We ran r2SCAN+rVV10 with HSE06 band edges on a cubic LaSe(100)/tetragonal BaSe3(100) Schottky contact (remark: this method failed a lab check: a barrier's change between two metals on one substrate) and found that its Schottky barrier height for electrons is 1.16 eV and its Schottky barrier height for holes is 0.699 eV.
We ran r2SCAN+rVV10 with HSE06 band edges on P4/nmm HfSiS(001) on Pmc21 ScAlN2(010) [wurtzite (10-10)] (remark: this method failed a lab check: a barrier's change between two metals on one substrate) and found that its Schottky barrier height for electrons is 3.36 eV and its Schottky barrier height for holes is 0.850 eV.
We ran r2SCAN+rVV10 with HSE06 band edges on Pm-3m LaCd(110) on F-43m ScPdSb(110) (remark: this method failed a lab check: a barrier's change between two metals on one substrate) and found that its Schottky barrier height for electrons is 0.428 eV and its Schottky barrier height for holes is -0.0284 eV.
When a cubic Pt(110)/orthorhombic Bi2O2S(021) Schottky contact is calculated with r2SCAN+rVV10 with HSE06 band edges (remark: this method failed a lab check: a barrier's change between two metals on one substrate), the Schottky barrier height for electrons is 0.115 eV and the Schottky barrier height for holes is 1.22 eV.
We ran r2SCAN+rVV10 with HSE06 band edges on a rhombohedral NiS(10-11)/tetragonal La2Pd2O5(110) Schottky contact (remark: this method failed a lab check: a barrier's change between two metals on one substrate) and found that its Schottky barrier height for electrons is 1.38 eV and its Schottky barrier height for holes is 1.48 eV.
When Ca on Ga2AsP(001) is calculated with r2SCAN with HSE06 band edges (remark: this method failed a lab check: a barrier's change between two contacts on one III–V crystal; this method failed a lab check: a barrier's change between two nitrides or other such compounds on Si or Ge), the Schottky barrier height for electrons is 0.661 eV and the Schottky barrier height for holes is 1.15 eV.
We ran r2SCAN with HSE06 band edges on HfGe2 on SiGe(110) and found that its Schottky barrier height for electrons is 0.771 eV and its Schottky barrier height for holes is 0.263 eV.
When a TiSi2(010) (Fddd)/tetragonal AgYTe2(101) Schottky contact is calculated with r2SCAN+rVV10 with HSE06 band edges (remark: this method failed a lab check: a barrier's change between two metals on one substrate), the Schottky barrier height for electrons is 0.682 eV and the Schottky barrier height for holes is 0.755 eV.
When I4/mmm TiAl3(112) on Cmcm CaPtO3(110), fit 2 is calculated with r2SCAN+rVV10 with HSE06 band edges (remark: this method failed a lab check: a barrier's change between two metals on one substrate), the Schottky barrier height for electrons is 2.13 eV and the Schottky barrier height for holes is 0.982 eV.
We ran r2SCAN+rVV10 with HSE06 band edges on a hexagonal AlB2(10-12)/tetragonal AlInP2(100) [zincblende (110)] Schottky contact (remark: this method failed a lab check: a barrier's change between two metals on one substrate) and found that its Schottky barrier height for electrons is 0.824 eV and its Schottky barrier height for holes is 1.36 eV.
When a cubic YRh2(110)/monoclinic InTaO4(010) Schottky contact, coincidence cell 2 is calculated with r2SCAN+rVV10 with HSE06 band edges (remark: this method failed a lab check: a barrier's change between two metals on one substrate), the Schottky barrier height for electrons is 1.28 eV and the Schottky barrier height for holes is 4.08 eV.
We ran r2SCAN+rVV10 with HSE06 band edges on a cubic HoTl(110)/monoclinic HfZrO4(001) [ferroelectric hafnia (100)] Schottky contact, coincidence cell 4 (remark: this method failed a lab check: a barrier's change between two metals on one substrate; 4f levels left out) and found that its Schottky barrier height for electrons is 1.36 eV and its Schottky barrier height for holes is 4.36 eV.
We ran r2SCAN+rVV10 with HSE06 band edges on a Pd(111) contact to InSe monolayer (remark: this method failed a lab check: a barrier's change between two contacts, against spectra) and found that its Schottky barrier height for electrons is 0.660 eV and its Schottky barrier height for holes is 1.75 eV.
We ran r2SCAN+rVV10 with HSE06 band edges on a cubic NbRh3(110)/monoclinic Cu2GeS3(010) Schottky contact (remark: this method failed a lab check: a barrier's change between two metals on one substrate) and found that its Schottky barrier height for electrons is 0.466 eV and its Schottky barrier height for holes is 0.764 eV.
We ran r2SCAN+rVV10 with HSE06 band edges on Pnma Ni3B(010) on F-43m GaN(110) (remark: this method failed a lab check: a barrier's change between two metals on one substrate) and found that its Schottky barrier height for electrons is 1.07 eV and its Schottky barrier height for holes is 1.93 eV.
We ran r2SCAN+rVV10 with HSE06 band edges on Imm2 Cu2GeTe3(010) on Pa-3 MgTe2(100) (remark: this method failed a lab check: a barrier's change between two metals on one substrate) and found that its Schottky barrier height for electrons is 0.810 eV and its Schottky barrier height for holes is 0.933 eV.